DFT results

| compound | case | functional | remark | rigid dissociation energy for loss of neutral Br (no atoms relaxed) [eV] |
|---|---|---|---|---|
| H-terminated Si(111) (initially one H per surface Si) with 2.6 H atoms per nm² replaced by Br | recoil ejection of Br from the surface, kick along the outward normal to the Br atom, which has 1 Br-Si bond to the surface and is outermost, 1.15 nm² cell at 0 K | PBEsol on r²SCAN geometries | the same calculation in r2SCAN missed its lab check on differences between elements' cohesive energies | 3.88 |